Simulation summary

With r²SCAN, we obtain for tetragonal GaHf2Sb3 [P-4m2] an equilibrium crystal shape (ECS) elongation of 1, a flatness of the equilibrium crystal shape of 1.203, a relative area of the most exposed facet family in the Wulff construction of 24 %, a mean specific surface energy of the Wulff polyhedron of 1.02 J/m2, an energy of formation for a particle 5 nanometres in size of -0.333 eV per atom and a degree of sphericity of the equilibrium crystal habit of 0.95.
Calculations on Ba24TiMo7O48 [P1] with r²SCAN yield a compression modulus of 91 GPa.